1. AlSc2Zr [P4/mmm]: PET-MAD-S 1.6 (machine-learned potential) lowest zone-center optical phonon frequency (negative if imaginary) 151.1 1/cm
2. TaZnGaMg [#119], at the lattice parameters of TaZnGaAl: HISS lowest zone-center optical phonon frequency (negative if imaginary) 101.6 1/cm